Computed values

AlInS4Zn (space group I-4, tetragonal) by DFT (r2SCAN) → mean on-site interatomic force constant (IFC) for Zn 105 N/m, mean on-site interatomic force constant (IFC) for In 164 N/m, mean on-site interatomic force constant (IFC) for Al 212 N/m, mean on-site interatomic force constant (IFC) for S 149 N/m